{"formula": "CdCu2GeSeS3(010) surface", "sg": "#8", "case": "outermost layer half a plane of CuS, subsurface CuS", "xc": "r²SCAN", "work function [eV]": 5.61}